| crystal | symmetry | method | formation energy [eV/atom] |
|---|---|---|---|
| tetragonal MnNiSi4 | No. 123 | MACE-MPA-0 (machine-learned potential) | -0.28 |
| monoclinic Ag2CaSSe3Si | No. 8 | r²SCAN | -0.83 |
| cubic Pb7SnTe8 | No. 225 | r²SCAN | -0.48 |
| CaAgAs | P63mc | PBEsol | -0.76 |
| rhombohedral Bi2GeSnTe5 | No. 160 | vdW-DF3-opt1 | -0.19 |
| hexagonal AgHfZn4 | No. 191 | PBEsol | -0.15 |
| rhombohedral ordered In0.5Al0.5P0.25Sb0.75 | No. 160 | r²SCAN | -0.28 |
| trigonal Be7HgS5Se3 | No. 156 | PBEsol | -0.82 |
| rhombohedral Fe5Ni3 | No. 155 | r2SCAN+rVV10 | 0.04 |
| tetragonal CuNi2Zn5 | No. 139 | LDA | -0.18 |
| monoclinic Hf3S4Se2 | No. 8 | rVV10 | -1.55 |
| TiZrZn2 | Fm-3m | r²SCAN | -0.26 |